CoNi2Ga3 (P4/mmm, #123), (101) facet, film thickness 10.7 Å
functional: DFT (PBEsol)
electronic density of states near the Fermi level (within about 0.2 eV): 0.572 states/eV per atom

PdNi5 (P-3m1, #164)
functional: r2SCAN meta-GGA
electronic density of states near the Fermi level (within about 0.2 eV): 1.252 states/eV per atom
spin polarisation in the vicinity of the Fermi level: -75.42 %
maximum spin magnetic moment on a single atom: 0.850 μ_B